First-principles data

Compound	System	Functional	Effective coordination of Ga atoms	Average length of bonds to Ga [angstrom]	Effective coordination of Zr atoms	Average length of bonds to Zr [angstrom]	Effective coordination of O atoms	Average length of bonds to O [angstrom]
antipolar orthorhombic (Pbca) ZrO2 with Ga on 6.25% of the cation sites and compensating vacancies on 1.56% of the O sites	clamped to the polar phase's (111) plane at +3% biaxial strain, in its own lowest orientation, one quasi-random Zr30Ga2O63 cell	r2SCAN+rVV10	4.5	1.954	6.6	2.159	3.3	2.145